Computed values

rhombohedral TiCrCN in R3m, rhombohedral / PET-OMat-S (machine-learned potential) (remark: not the ground state) / mean atomic volume: 9.4 A^3/atom